Computed values

crystal; symmetry; case; method; remark; density of states within about 0.4 eV of the Fermi level [states/eV per atom]
TiTa2Nb2N5; C2/m; O substituting for N (next to 2 Nb, 3 Ta and 1 Ti), 10% O; DFT-r2SCAN; -; 0.337
TiVSi4; C2; Zr substituting for Ti, 1 in 6; DFT (LDA); -; 0.497
TiN; -; -; DFT-r2SCAN; -; 0.408
Y-123 (YBa2Cu3O7); -; -; SCAN; doubtful; 0.270
TaWN2; Pmm2; Ti substituting for Ta, 1 in 8; DFT-PBEsol; -; 0.365
tetragonal Ti3Cu2Al2; #107; -; DFT-r2SCAN; -; 0.636
cubic PtBiTe; #198; -; DFT-PBEsol; -; 0.458
trigonal Ga3AsSb2; #156; Ge_As, 1 out of 4; DFT-PBE; -; 0.150
cubic MgAgSb; #216; -; LDA+SOC; -; 0.162
monoclinic Ni3Sn2Sb2; #12; Si_Sb, -1% biaxial strain in the (001) plane (indexed on the ordered cell), 25% Si doping; DFT-PBE; -; 0.411
Hf3ZrN4; Cm; neutral Hf vacancy (site 1 of 2), 40-atom cell; DFT (LDA); -; 0.269
orthorhombic ordered Hf0.75Ti0.25N; #47; W_Hf (site 1 of 2), 1 out of 12; DFT-r2SCAN; -; 0.327